{"formula": "trigonal ordered Sn0.25Ge0.75", "sg": "P3m1", "case": "antimony-on-tin substitution, 25% Sb-doped", "xc": "PBE", "remark": "doubtful", "mean density of states in a window of roughly ±0.4 eV centred on EF [states/eV per atom]": 0.231}
{"formula": "cubic Co3NiFe8", "sg": "Pm-3m", "xc": "r²SCAN", "mean density of states in a window of roughly ±0.4 eV centred on EF [states/eV per atom]": 0.572, "spin polarisation near the Fermi level [%]": -52.09, "maximum local spin moment [Bohr magnetons]": 2.982}